Computed values

| crystal | space group | system | theory | result |
|---|---|---|---|---|
| CsRbSe | P4/nmm, tetragonal | - | PBEsol | electron effective mass m* 0.31 m_e |
| ordered K₀.₅Na₀.₅TaO₃ | Fm3̄m, cubic | -4.5% biaxial strain in the (001) plane | r2SCAN | strain energy per atom 99.11 meV/atom; average of the two in-plane principal stresses (tension taken as positive) -30.94 GPa |
| ordered Ga₀.₂₅Al₀.₇₅P₀.₂₅As₀.₇₅ | Cm, monoclinic | - | HSE12s | calculated direct band gap 2.465 eV |
| VPdNi2Ge2 | P4mm | at 5 GPa | HISS | calculated band-gap energy 0.0 eV |